Simulation summary

compound	symmetry	functional	result
AuZn6Zr2	P-3m1	r²SCAN	resistivity times mean free path along worst axis 13.8 ×10⁻¹⁶ Ω m²
Ge2PdRh2	P4/mbm	r²SCAN	resistivity times mean free path along worst axis 18.0 ×10⁻¹⁶ Ω m²
NbNi12Si3	P4/mmm	r²SCAN	resistivity times mean free path along worst axis 126 ×10⁻¹⁶ Ω m²
CuLaP2	P4/nmm	r²SCAN	resistivity times mean free path along worst axis 486 ×10⁻¹⁶ Ω m²
AlBaMg	C2/m	r²SCAN	resistivity times mean free path along worst axis 49.6 ×10⁻¹⁶ Ω m²; spin polarisation of current -21 %
Ge2NiRhSr2	Ibam	r²SCAN+rVV10	resistivity times mean free path along worst axis 32.7 ×10⁻¹⁶ Ω m²
BGa2Mg3Ru3	P-62m	r²SCAN	resistivity times mean free path along worst axis 34.7 ×10⁻¹⁶ Ω m²
NaSb2Sn2	R-3m	r²SCAN+rVV10	resistivity times mean free path along worst axis 34.3 ×10⁻¹⁶ Ω m²